Calculated properties

PW91 predicts that Sn3SiGe4 (space group P-43m, cubic) (remark: doubtful: it includes the strain energy of another functional's geometry) has an energy of mixing from SnGe and SiGe in the F-43m structure of 31.51 meV/atom. PW91 predicts that SnSiGe2 (space group P-4m2, tetragonal) (remark: doubtful: it includes the strain energy of another functional's geometry) has an energy of mixing from SnGe and SiGe in the F-43m structure of 47.40 meV/atom.